AuAg3In3Ga (space group Amm2), under biaxial strain of -3% in the (010) plane, other dimensions fixed / AM05 / mean density of states in a window of roughly ±0.2 eV centred on EF 0.295 states/eV per atom / E_strain 22.22 meV atom⁻¹ / half-trace of the in-plane stress tensor (compression negative) -6.357 GPa
CaZn2P2 (space group P-3m1), ε_biax = +0.75% in the (11-20) plane / GGA-PBEsol (remark: doubtful) / total (electronic + ionic) dielectric constant 19.6
CuFe5Se6 (space group P-3m1) / GGA-PBEsol / mean density of states in a window of roughly ±0.4 eV centred on EF 0.956 states/eV per atom / spin polarization around the Fermi energy -17.14 % / largest local spin magnetic moment μ_spin 2.097 μB
CdZn2Te3 (space group I-4m2) / PET-MAD-S 1.6 (machine-learned potential) / lowest optical phonon frequency at Γ (imaginary shown as negative) 43.23 cm^-1
GeSiCSn (space group Pmm2) / r2SCAN meta-GGA / unit-cell parameter a 3.255 angstrom / unit cell dimension b 3.955 angstrom / length of lattice vector c 5.579 angstrom / calculated density 5.351 g/cm^3 / ⟨dNN⟩ 2.118 angstrom
CaCd2ZnO4 (space group Cm) / GGA-PBE / theoretical band-gap energy 0.72 eV
Ta4WTiC6 (space group C2/m), ε_biax = +1.2% in the (100) plane / r2SCAN meta-GGA / theoretical band-gap energy 0.00 eV
TiMnO4 (space group Cmmm) / GGA-PBE / largest local spin magnetic moment μ_spin 2.437 μB